Computed values

Cu at the Σ5 (210)[001] symmetric tilt grain boundary in fcc Ir (solute coverage of 1.21 nm⁻²) was studied in PBEsol (remark: the same calculation in r2SCAN missed its lab check), where its most negative segregation energy among the sites, from the most stable site in bulk Ir (negative = attractive) equals -0.20 eV.